We ran HSE06@PBE on HgZn5Te6 (Cm, #8) (biaxially strained by -3% in the (100) plane, cell otherwise fixed) and found that its calculated band gap is 1.84 eV.
When PtNi3Si4 (P21, #4) (+1.5% strain applied along the [001] axis) is calculated with MACE-MPA-0 (machine-learned potential), the volume is 13.0 Å³/atom.